DFT results

compound, case, theory, remark, result
the gas-phase protolysis Pt(OH)F5 + H2O → Pt(OH)2F4 + HF, -, r2SCAN-D4//ωB97X-D3(BJ), the same calculation in ωB97M-V missed its lab check on activation energies; strong spin-orbit coupling is left out, enthalpy of the transition state at 298 K relative to the separated reactants for step 1 of 2 on the triplet pathway 81.5 kJ mol⁻¹
gas-phase ligand exchange Ni(EtCp)2 + Al(CH3)3 → Ni(EtCp)(CH3) + Al(EtCp)(CH3)2, -, PW6B95-D3(BJ)//ωB97X-D3(BJ), not checked against measurements, enthalpy of the transition state at 298 K relative to the separated reactants for step 1 of 2 on the triplet pathway 19.4 kJ mol⁻¹
ligand redistribution ReF6(g) + BCl3(g) → ReClF5(g) + BCl2F(g), -, PBE0-D3(BJ)//ωB97X-D3(BJ), not checked against measurements; strong spin-orbit coupling is left out, "relative enthalpy of the transition state at 298 K, doublet path, step 2/2, versus separated reactants 53.0 kJ mol⁻¹"
ligand redistribution InCl3(g) + BBr3(g) → InBrCl2(g) + BBr2Cl(g), -, ωB97M-V//ωB97X-D3(BJ), not checked against measurements, "ΔHTS (298 K, singlet, step 2 of 2, vs. separated reactants) -38.3 kJ mol⁻¹"
ligand redistribution WBr5(g) + BCl3(g) → WBr4Cl(g) + BBrCl2(g), -, r2SCAN-D4//ωB97X-D3(BJ), not checked against measurements; strong spin-orbit coupling is left out, "relative enthalpy of the transition state at 298 K, doublet path, step 1/2, versus separated reactants 7.8 kJ mol⁻¹"
gas-phase reaction Ru(cyclo[CHCHCHCHN])(EtCp) + Si(CH3)(OSiH3)3 → Ru(cyclo[CHCHCHCHN])(CH3) + Si(OSiH3)3(cyclo[C(CH2CH3)CHCHCHCH]), second reactant: a molecular model of a methyl; surface modeled: a low-k organosilicate, r2SCAN-D4//ωB97X-D3(BJ), not checked against measurements, "ΔHTS (298 K, singlet, step 2 of 2, vs. separated reactants) 279.5 kJ mol⁻¹"
the gas-phase oxidative addition Mo(CH2CHCHCH2)2 + H2 → MoH2(CH2CHCHCH2)2, -, r2SCAN-D4//ωB97X-D3(BJ), the same calculation in ωB97M-V missed its lab check on activation energies; a lower saddle may exist, enthalpy of the transition state at 298 K relative to the separated reactants for step 1 of 2 on the triplet pathway 2.3 kJ mol⁻¹
the gas-phase ligand exchange Rh(acac)(cod) + AlCl3 → Rh(cod)Cl + Al(acac)Cl2, "acac: acetylacetonate, cod: 1,5-cyclooctadiene", PBE0-D3(BJ)//ωB97X-D3(BJ), not checked against measurements; a lower saddle may exist; a far lower saddle may exist, "ΔHTS (298 K, singlet, step 1 of 2, vs. separated reactants) -38.6 kJ mol⁻¹"